{"formula": "a-InGaZnO4 (cooling rate 3 K/ps)", "case": "O atom (bonded to 1 In, 1 Ga and 1 Zn at 1.84 to 2.13 Å), defect-free quenched configuration #4", "xc": "r2SCAN meta-GGA", "remark": "such values missed their lab check; a learned potential made the glass; the sign means little, as η is near 1", "¹⁷O NMR quadrupolar coupling parameter C_Q [MHz]": -4.36, "asymmetry parameter η of the electric field gradient tensor": 1}
{"formula": "OH-terminated amorphous SiO2 (4.1 OH nm⁻²)", "case": "Mo(CO)6 adsorbed on a full inhibitor layer of trimethoxy(propyl)silane (bound by Si(nPr)(OMe)3 + H* → SiC5H13O2* + CH4O; 2.8 per nm²), 1.45 nm² supercell", "xc": "transition-state theory on HSE06-D3(BJ)//r2SCAN+rVV10", "remark": "not checked against measurements; one patch of a glass that a learned potential made; the slab has a lower form; with estimated vibrations", "Arrhenius E_des for intact molecular desorption at 250 °C [eV]": 0.41, "log10 k_des (k_des in s⁻¹) for desorption of the intact molecule at 150 °C": 11.5, "log10 k_des (k_des in s⁻¹) for desorption of the intact molecule at 250 °C": 12.5, "log10 k_des (k_des in s⁻¹) for desorption of the intact molecule at 350 °C": 13.1}
{"formula": "Cl substituting for Si at the (131) twin boundary in C54 TiSi2", "case": "one solute atom per 0.73 nm², with a the shortest axis and c the longest", "xc": "RPBE", "remark": "not checked against measurements", "Rice-Wang strengthening energy per solute atom (positive = strengthening, negative = embrittling), solute in its most stable site on either fracture surface [eV]": -3.29}
{"formula": "InGaZnO4:S (R3m, 6.25% substitution on the O site, [S] = 3.1×10²¹ cm⁻³)", "case": "crystal with Ga and Zn in separate layers, periodic array of neutral dopants, site beside 1 Ga and 3 Zn, at the undoped r2SCAN lattice, site symmetry 3m, no spin-orbit coupling", "xc": "TASK on r2SCAN geometries", "remark": "the same calculation in HSE06 missed its lab check; another form is close in energy, and other methods may prefer it", "theoretical ΔEg on doping (host-like band edges) [eV]": -0.210}
{"formula": "non-crystalline Si3N4 with 4.3 surface NH2 and 4.3 surface NH per square nanometer", "case": "pivalic acid adsorbed, 1.16 nm² supercell", "xc": "transition-state theory on r2SCAN+rVV10", "remark": "not checked against measurements; one patch of a glass that a learned potential made; the slab has a lower form", "Arrhenius E_des for intact molecular desorption at 250 °C [eV]": 1.01, "log10 of the frequency factor for molecular desorption in s⁻¹ at 250 °C": 17.9, "log10 k_des (k_des in s⁻¹) for desorption of the intact molecule at 150 °C": 5.8, "log10 k_des (k_des in s⁻¹) for desorption of the intact molecule at 250 °C": 8.1, "log10 k_des (k_des in s⁻¹) for desorption of the intact molecule at 350 °C": 9.7, "log10 k_des (k_des in s⁻¹) for desorption of the intact molecule at 450 °C": 10.8}
{"formula": "4H-SiC", "sg": "P6_3mc", "case": "S_{C} center, polytype 4H, site C_h, charge state 0, N_def = 1E20 cm^-3", "xc": "r2SCAN + T-matrix and Boltzmann transport", "remark": "this method missed its lab check", "mean phonon scattering rate at 2 THz due solely to defect-induced IFC changes [ns⁻¹]": 0.11, "mean phonon scattering rate at 3 THz due solely to defect-induced IFC changes [ns⁻¹]": 0.61, "mean phonon scattering rate at 4 THz due solely to defect-induced IFC changes [ns⁻¹]": 2.2, "mean phonon scattering rate at 6 THz due solely to defect-induced IFC changes [ns⁻¹]": 20, "mean phonon scattering rate at 8 THz due solely to defect-induced IFC changes [ns⁻¹]": 99, "mean phonon scattering rate at 12 THz due solely to defect-induced IFC changes [ns⁻¹]": 93}
{"formula": "monoclinic HfO2(-111) hydroxylated to 2.3 bridged and 2.3 terminal OH groups/nm²", "case": "surface Hf atom (bonded to 6 O, and to Cl of the adsorbate; 1.6 Å below the adsorbate-free surface's top heavy atom; one of 3 alike) beside intact adsorbed ZrCl4, θ = 0.76 nm⁻²", "xc": "r2SCAN ΔSCF on r2SCAN+rVV10 geometries", "remark": "its lab check passed, but had no case like this; at best metastable, as a reacted form is lower; a bond of the surface opens; less sure for a transition metal in a compound", "Hf 4f7/2 binding energy shift relative to the substrate peak [eV]": 0.19, "initial-state component of the Hf 4f7/2 binding energy shift with respect to the substrate line [eV]": 0.18, "relaxation contribution to the Hf 4f7/2 chemical shift with respect to the substrate peak [eV]": 0.01}
{"formula": "the gas-phase dissociative ionization e⁻ + Al(EtCp)Me2 → AlMe2 + EtCp⁺ + 2 e⁻", "xc": "PBE0-D3(BJ)//ωB97X-D3(BJ)", "remark": "not checked against measurements; a ground state's spin is unsure", "thermochemical onset at 0 K [eV]": 11.08}
{"formula": "Ru adatom (single) on Ru(0001), top layer Ru_3Ir in composition", "xc": "DFT (PBEsol)", "remark": "not checked against measurements; functionals disagree on its spin; the added element's arrangement is assumed", "lowest hopping diffusion barrier [eV]": 0.617}
{"formula": "hydroxylated monoclinic ZrO2(-111), with 4.5 bridging OH per nm²", "case": "reaction O-H* + HfCl4 → O-HfCl3* + HCl at a full inhibitor layer of (dimethylamino)trimethylsilane (bound by SiMe3(NMe2) + H* → SiC3H9* + C2H7N; 3.0 per nm²), 1.33 nm² cell", "xc": "HSE06-D3(BJ)//r2SCAN+rVV10", "remark": "not checked against measurements; the separated products may be too high", "E(separated products) − E(separated reactants) [eV]": 1.76}
{"formula": "CHC* → C2* + H* on Al/Ir-terminated IrAl(110)", "xc": "rev-vdW-DF2", "remark": "this method missed its lab check", "transition-state energy relative to the adsorbed reactant [eV]": 1.06}
{"formula": "gas-phase abstraction Si(CH3)3(N(CH3)2) + OH → Si(CH2)(CH3)2(N(CH3)2) + H2O", "xc": "PW6B95-D3(BJ)//ωB97X-D3(BJ)", "remark": "the same calculation in ωB97M-V missed its lab check on activation energies", "activation enthalpy ΔH‡ at 298 K for the doublet pathway from isolated reactants [kJ mol⁻¹]": -15.0}
{"formula": "NH-functionalized TiN(111) with all sites of the next N plane taken by NH", "case": "MoO2Cl2 adsorbed, cell footprint 0.93 nm², gas pressure set to 10 Pa", "xc": "transition-state theory on optB88-vdW//r2SCAN+rVV10", "remark": "not checked against measurements; crowded by its periodic images; the adsorbed molecule is an ion", "lg θeq for molecular adsorption at 250 °C, with no reactions considered": -2.5}
{"formula": "bare W(110)", "case": "surface W atom (bonded to 10 W, and to N of the adsorbate; level with the adsorbate-free surface's top heavy atom) beside intact adsorbed trisilylamine, coverage 0.88 per nm²", "xc": "r2SCAN on r2SCAN+rVV10 geometries", "remark": "partly dissociated, with a bond stretched by over 18%; at best metastable, as a reacted form is lower", "W Bader charge (ground state) [e]": 0.34, "Bader charge on core-ionised W, counting the hole's positive charge [e]": -0.32}
{"formula": "antipolar Pbca phase of Hf0.5Zr0.5O2 with La and Ta substituted on 6.25% and 6.25% of the cation sites, respectively", "case": "unstressed, disorder represented by a single Hf14Zr14La2Ta2O64 quasirandom cell", "xc": "r2SCAN meta-GGA", "remark": "not checked against measurements", "energy referenced to the polar Pca21 structure [meV per formula unit]": -12.4}
{"formula": "gaseous CHF2O⁺", "case": "singlet, rearranged, cation of: difluoromethoxy radical", "xc": "ωB97X-D3(BJ)", "Hirshfeld charge q(F) per atom [e]": 0.10, "O Hirshfeld charge [e]": -0.01}
{"formula": "the gas-phase dissociation BH(OEt) → B(OEt) + H", "xc": "ωB97M-V//ωB97X-D3(BJ)", "remark": "not checked against measurements", "BDE(0 K) [eV]": 2.24}
{"formula": "an isolated pair of neutral Na and Xe atoms", "case": "lowest electronic state found, relative to the separate atoms", "xc": "scalar-relativistic PBE0", "remark": "not checked against measurements", "pair interaction energy at an interatomic distance of 3.25 Å [eV]": 0.119, "pair interaction energy at an interatomic distance of 3.5 Å [eV]": 0.065, "pair interaction energy at an interatomic distance of 3.75 Å [eV]": 0.035}
{"formula": "monoclinic Ga2O3", "case": "Al_{Ga} center, charge 0, on the Ga site with 6 O at 1.94 to 2.07 Å, atom: Ga with 6 O at 1.93 to 2.09 Å, 3.0 Å from the defect", "xc": "r2SCAN meta-GGA", "net Bader charge on Ga in the ground state [e]": 1.99, "shift in the QTAIM atomic charge of Ga from its value in the defect-free crystal [e]": -0.01}
{"formula": "tetragonal RhNiAs", "sg": "P4/nmm", "case": "crystal structure from r2SCAN", "xc": "LAK + Boltzmann transport with a constant mean free path", "remark": "the same calculation in r2SCAN missed its lab check", "low-field ordinary Hall constant at 295 K for a field applied along the a direction (positive if hole-like) [×10⁻¹⁰ m³/C]": -4.41, "ordinary Hall resistivity per unit field ρH/B at 295 K for weak B along c (negative for electron-like conduction) [×10⁻¹⁰ m³/C]": 0.843, "direction-averaged ordinary low-field Hall coefficient RH at 295 K (negative for electrons) [×10⁻¹⁰ m³/C]": -2.66}
{"formula": "monoclinic ZrHfO4", "sg": "Pc", "case": "Vac_{Zr} center, polar orthorhombic phase, Hf and Zr in alternate (001) planes, charge -3, spin 1/2, about C1 symmetry, nucleus: Hf with 7 O at 2.01 to 2.28 Å, 2.12 Å from the atom with the most spin", "xc": "HSE06 hybrid DFT", "remark": "this charge is never the stable one", "Voronoi atomic spin population ρ [electrons]": -0.010, "spin-up minus spin-down s occupation in the atom's PAW sphere [electrons]": -0.001, "integrated p spin density inside the atomic PAW sphere [electrons]": -0.001, "d-projected spin magnetization within the atom's PAW sphere [electrons]": -0.009}
{"formula": "gas-phase dissociative ionization e⁻ + SiMe3(nPr) → SiMe3⁺ + nPr + 2 e⁻", "xc": "CCSD(T)//ωB97X-D3(BJ)", "remark": "not checked against measurements", "thermochemical onset at 0 K [eV]": 10.07}
{"formula": "reaction CH2NH2* → CH2NH* + H* on Si-terminated ZrSi2(021) (axes c < a < b)", "xc": "harmonic transition-state theory on optB88-vdW//rev-vdW-DF2", "remark": "the same calculation in rev-vdW-DF2 missed its lab check on barriers", "log10(kf/s⁻¹) at 200 °C": 1.2, "log10(kf/s⁻¹) at 300 °C": 3.3, "log10(kf/s⁻¹) at 400 °C": 4.8, "log10 of the site-normalized backward rate constant in s⁻¹ at unit coverages, 300 °C": 3.0}
{"formula": "amorphous indium gallium zinc oxide with an atomic ratio of In:Ga:Zn = 4:1:1", "case": "O atom (bonded to 1 In, 1 Ga and 2 Zn at 1.93 to 2.13 Å), defect-free quenched configuration #4", "xc": "HSE06 on r2SCAN geometries", "remark": "such values missed their lab check; a learned potential made the glass", "¹⁷O NMR quadrupolar coupling parameter C_Q [MHz]": 2.37}